4H-carborundum, Y dopant on a Si site (YSi), 4H polytype, charge 0, spin 1/2, on the quasi-cubic site of Si, about Cs symmetry, nucleus: C with 3 Si at 1.81 to 1.83 Å and 1 Y at 2.20 Å, 3.77 Å from the atom with the most spin, mean of 2 alike
functional: DFT-HSE06
isotropic ¹³C hyperfine coupling a: 2.79 MHz
axial ¹³C hyperfine coupling b (A∥ = a + 2b): 3.89 MHz
net spin on the atom (in its Voronoi cell): 0.038 electrons
net s spin on the atom (in its PAW sphere): 0.001 electrons
net p spin on the atom (in its PAW sphere): 0.021 electrons

C (Fd-3m), Cl on C's site, charge -2, spin 1/2, about Cs symmetry, nucleus: C with 4 C at 1.53 to 1.54 Å, 3.73 Å from the atom with the most spin, mean of 2 alike
functional: r2SCAN on HSE06 geometries
remark: in a test radical the isotropic part was over 25% off the all-electron value
isotropic ¹³C hyperfine coupling a: 18.8 MHz
axial ¹³C hyperfine coupling b (A∥ = a + 2b): 1.17 MHz